Simulation summary

| Crystal | Symmetry | Functional | Remark | ΔH_mix relative to Pb₃CdSSe₃ (P4mm) and Pb₃CdTeSe₃ (P4mm) [meV/atom] |
|---|---|---|---|---|
| Pb₆Cd₂TeSSe₆ | I4mm | WC | doubtful: it includes the strain energy of another functional's geometry | 5.001 |